DFT results

compound & space group & system & experiment & functional & remark & electron affinity [eV] \\
\hline
BN & - & (110) slab, with a thickness of about 8 Å & - & LDA & - & 4.57 \\
Si2P2O & Cmc2_1 & (010) face, d_slab = 6.4 Å & - & PBE0@PBE & - & 3.62 \\
ZrTiO4 & Pmma & (100) surface, 3.9 Å film & - & PBEsol & - & 4.24 \\
TiO2 & Pnma & (010) face, d_slab = 3.8 Å & TiO2 (rutile, P42/mnm): electron affinity 3.9 eV (approximate) & HSE06 & - & 3.74 \\
SrGeTeS6 & P312 & (11-20) face, d_slab = 12.7 Å & - & HSEsol & doubtful: the cells may differ in a second way, such as a distortion that only some of them made, so their differences needn't come from the stated change & 4.58 \\
Al3P2As & Imm2 & (100) face, d_slab = 5.9 Å & - & PBE+D3(BJ) & - & 5.30 \\
K2NiF4-type Cs2CdCl4 & - & (100) face, d_slab = 10.8 Å & - & PBE & - & 2.83 \\
zinc-blende AlP & F-43m & (110) surface, 7.7 Å film & - & PBE & - & 4.40 \\
PbSn3O4 & P4mm & sheet, 1 layer & - & PBE+D3(BJ) & doubtful & 1.98 \\
InGaSb2 & P3m1 & (11-20) surface, 11.1 Å film & - & PBEsol & - & 3.89 \\
ordered Cd0.25Hg0.25Zn0.5S & P3m1 & (11-20) face, d_slab = 9.8 Å & - & PBEsol & - & 4.25 \\
HfO2 & - & (101) slab, with a thickness of about 9 Å & - & PW91 & - & 2.54 \\
rhombohedral BiAlO3 & R3c & (11-20) surface, 10.7 Å film & - & HSE06@PBE & - & 3.46 \\
LiGaS2 & Pna2_1 & (100) face, d_slab = 16.4 Å & - & PBEsol & - & 3.62 \\
Janus PtSSe & - & two-dimensional (2D) nanosheet, 3L & - & r2SCAN & doubtful & 4.48 \\
AlNbO4 & Pnc2 & (010) face, d_slab = 4.6 Å & - & LDA & - & 5.09 \\
B2CS & - & two-dimensional (2D) nanosheet & - & HSE06@PBE & doubtful & 2.84 \\
K2ClI & R-3m & (11-20) surface, 4.5 Å film & - & WC & - & 0.79 \\
ordered Ga0.2Al0.8P0.4Sb0.6 & R3m & (11-20) face, d_slab = 6.2 Å & - & PBEsol & - & 5.01 \\
RbGeCl3 & P2_1/m & (100) face, d_slab = 21.9 Å & - & PBE & - & 2.05 \\
BaBiO2Cl & Cmcm & (100) surface, 5.8 Å film & - & HSE06 & - & 3.26 \\
SiC3 & R3m & (11-20) surface, 4.2 Å film & - & r2SCAN & - & 4.09 \\
SnSSe & C2/m & two-dimensional (2D) nanosheet, 3L & - & PBE+D3 & - & 5.33 \\
MgTiO3 & C2/m & (001) face, d_slab = 17.8 Å & - & LDA & - & 6.34 \\
α-cristobalite SiO2 & P41212 & (100) surface, 7.6 Å film & SiO2 (amorphous): electron affinity 0.9 eV (300 K, approximate) & HSE06@PBE & - & 1.89 \\
Pb3S2Se & P-3m1 & (11-20) face, d_slab = 8.6 Å & - & PBEsol & - & 3.45 \\
MgCO3 & Pnma & (110) surface, 7.0 Å film & - & LDA & - & 2.99 \\
CaCl2 & Fm-3m & (110) face, d_slab = 9.4 Å & - & PBE & - & 1.85 \\
Si4H & - & two-dimensional (2D) nanosheet & - & HSE06 & - & 3.57 \\
GdYSb2 & R-3m & (11-20) face, d_slab = 4.4 Å & - & PBE & - & 3.77 \\
CdF2 & - & two-dimensional (2D) nanosheet & - & revPBE+D3(BJ) & - & 4.70 \\
BaSeO3 & P21/m & (010) surface, 8.5 Å film & - & PBE & - & 2.35 \\